Ta2WVTe8 in P3m1, trigonal, (0001) plane strained biaxially by -0.8% by r2SCAN+rVV10 (remark: doubtful) → density of states within about 0.4 eV of the Fermi energy 0.458 states/eV per atom, total energy per atom referenced to zero strain 1.597 meV atom⁻¹
Cr2HfZr2S8 in C2/m, monoclinic by PBEsol+SOC → density of states within about 0.4 eV of the Fermi energy 0.372 states/eV per atom, largest atomic spin magnetic moment 2.669 μ_B, maximum magnitude of the site-projected orbital moment 0.015 μ_B